DFT results

r²SCAN predicts that the (11-20) surface of barium sulfide (BaS) (P6_3/mmc) (4.4 Å thick film) has an average nearest-neighbor distance of 2.986 Å, a vertical distance between the film's topmost and bottommost nuclei of 2.015 Å and a minimum nearest-neighbour distance of 2.986 Å.

r²SCAN gives the (001) surface of monoclinic silver carbonate (4.9 Å thick film) an average nearest-neighbor distance of 1.557 Å, a vertical distance between the film's topmost and bottommost nuclei of 3.386 Å and a minimum nearest-neighbour distance of 1.270 Å.

PBEsol gives the (101) surface of BaCo2As2 (I4/mmm) (7.4 Å thick film) an average nearest-neighbor distance of 2.456 Å, a vertical distance between the film's topmost and bottommost nuclei of 6.232 Å and a minimum nearest-neighbour distance of 2.226 Å.

PBEsol predicts that the (110) surface of mercury telluride (HgTe) (F-43m) (11.5 Å thick film) has an average nearest-neighbor distance of 2.777 Å, a vertical distance between the film's topmost and bottommost nuclei of 9.629 Å and a minimum nearest-neighbour distance of 2.754 Å.

PBE predicts that the (110) surface of Na2CdPb (F-43m) (10.6 Å thick film) has an average nearest-neighbor distance of 3.149 Å, a vertical distance between the film's topmost and bottommost nuclei of 8.929 Å and a minimum nearest-neighbour distance of 3.077 Å.

PBE gives the (110) surface of PdNiGeSi (Pmm2) (9.4 Å film) an average nearest-neighbor distance of 2.385 Å, a vertical distance between the film's topmost and bottommost nuclei of 7.451 Å and a minimum nearest-neighbour distance of 2.290 Å.

PBEsol predicts that ordered W0.5Mo0.5O3 (Amm2) (remark: doubtful) has an average nearest-neighbor distance of 1.781 Å.

PBE predicts that the (10-10) surface of TiMoN2 (P-3m1) (7.4 Å thick film) has an average nearest-neighbor distance of 2.083 Å, a vertical distance between the film's topmost and bottommost nuclei of 6.192 Å and a minimum nearest-neighbour distance of 1.993 Å.

PBEsol predicts that a (10-10) slab of cadmium telluride (CdTe) (thickness ≈ 12 Å, S substituted for the outermost Te) has an average nearest-neighbor distance of 2.639 Å, an out-of-plane distance between the outermost atoms of 8.622 Å and a substituent–host nearest-neighbor distance in the film of 2.424 Å.

PBEsol predicts that a (0001) slab of Ag2In3 (thickness ≈ 12 Å, Sb substituted for the outermost In) has an average nearest-neighbor distance of 2.821 Å, an out-of-plane distance between the outermost atoms of 9.740 Å and a substituent–host nearest-neighbor distance in the film of 2.823 Å.

PBEsol gives the (11-20) surface of molybdenum monoarsenide (MoAs) (P6_3/mmc) (6.6 Å thick film) an average nearest-neighbor distance of 2.468 Å, a vertical distance between the film's topmost and bottommost nuclei of 5.634 Å and a minimum nearest-neighbour distance of 2.413 Å.

LDA gives the (110) surface of YLuN2 (P4/mmm) (4.7 Å thick film) an average nearest-neighbor distance of 2.210 Å, a vertical distance between the film's topmost and bottommost nuclei of 2.368 Å and a minimum nearest-neighbour distance of 2.149 Å.